Calculations on α-In<sub>2</sub>Se<sub>3</sub>-type monolayer Ga<sub>2</sub>Se<sub>2</sub>Te (Se-Ga-Se-Ga-Te, bottom to top) (the polar form is the one with its fourfold metal below, uniform polarization reversal at fixed lattice, starting with the fourfold metal below and sixfold above, s is the path length over all atoms) with r2SCAN+rVV10 (remark: not checked against measurements; the gap closes away from the polar form, so it's sensitive to the k-mesh) yield an E(s) − E(0) at s = 4.71 Å of 22.9 meV per 5-atom cell.